Crystal, Space group, System, Method, Remark, Result
tetragonal AgCl(100) surface, P42/mnm, 10.6 Å film, HSE06, doubtful: it includes the strain energy of another functional's geometry, surface energy 0.12 J/m2
tetragonal Nb2WCrC2, P4mm, "neutral W vacancy, 24-atom cell", MGGAC, -, density of states within about 0.4 eV of the Fermi level 0.449 states/eV per atom
KZnP, P63/mmc, "(11-20) surface, 8.1 Å film", rVV10, -, surface energy 0.63 J/m2
monoclinic YbLu3O4Cl4, Pm, -, r²SCAN+D3(BJ), -, mean electron mass 1.32 m_e
AgCuO2, P21/c, "(001) surface, 12.0 Å film", LDA, doubtful: it includes the strain energy of another functional's geometry, surface energy 0.95 J/m2
orthorhombic Ca2Ga2O5, Ima2, "Ga-site Cd (4-fold site), 12.5% Cd", HSE06, doubtful, net spin moment of the cell 1 μB
Co4AgAl5, P4/mmm, "Cu substituting for Ag, 1 in 4", r²SCAN, doubtful, density of states within about 0.4 eV of the Fermi level 0.309 states/eV per atom; spin polarisation near the Fermi level 22.00 %; net spin moment of the cell 2.985 μB; largest spin moment on one atom 0.726 μB
geikielite (MgTiO3), R-3, "Ti-site As, 1 in 8", PBEsol, -, substitution energy 6.69 eV
orthorhombic SrCa2Ir, Cmcm, "neutral Sr on the Ca site, 24-atom cell, from the pure elements", r²SCAN+SOC, doubtful: it includes the strain energy of another functional's geometry, defect formation energy 0.29 eV
monoclinic La6CO5, C2/m, "neutral La vacancy (site 1 of 2), 36-atom cell", r²SCAN, -, density of states within about 0.4 eV of the Fermi level 0.334 states/eV per atom
TiMo3S2Se6, Cm, -, r²SCAN+D3(BJ), -, density of states within about 0.4 eV of the Fermi level 0.291 states/eV per atom
tetragonal BaIn6Ga2, P4/mmm, -, MACE-MPA-0 (machine-learned potential), doubtful: it relaxed to a cell whose proportions differ from the given one's by over 8%, elastic constant C11 41.72 GPa; elastic constant C12 26.70 GPa; elastic constant C13 26.71 GPa; elastic constant C33 40.55 GPa; elastic constant C44 -0.05 GPa
MoSTe, Pmmn, "sheet, 1 layer", HSE06+D3, -, calculated band gap 1.73 eV
tetragonal BaSr3Zn2, P4mm, "Sr-site Zr (13-fold site), 1 in 12", HSE06, -, density of states within about 0.4 eV of the Fermi level 0.714 states/eV per atom
Ti8AlSb2, C2/m, "(001) surface, 12.7 Å film", PBEsol, -, surface energy 1.54 J/m2
rhombohedral Y2AsSb, R-3m, "Y-site Hf, 1 in 14", HSE06, doubtful: it includes the strain energy of another functional's geometry, substitution energy 1.55 eV
rhombohedral In4GaAsSb4(11-20) surface, R3m, 9.0 Å film, HSEsol, doubtful: this k-mesh is coarse for a metal, electron affinity 3.77 eV
Ag4CoIr3Te8, R-3m, -, PBEsol, -, energy of formation -0.03 eV/atom
tetragonal Rb2NaMnF6(100) surface, I4/mmm, 8.8 Å film, HISS, -, net moment 0.40 μB/atom
monoclinic Sb2SeTe2, P2/m, "2D sheet, 1 layer", HSE06+D3, -, electron affinity 4.44 eV
orthorhombic Ca2GeO4, Fddd, -, BEEF-vdW, -, energy of formation -2.64 eV/atom
monoclinic Zr2Ni7(001) surface, C2/m, 11.9 Å film, PBEsol, -, surface energy 2.45 J/m2
RhCo2Pt, I-4m2, "(100) surface, 3.7 Å film", HISS, -, net moment 1.60 μB/atom
monoclinic Ga2AlP2Sb(010) surface, Cm, 6.0 Å film, r²SCAN, -, surface energy 0.82 J/m2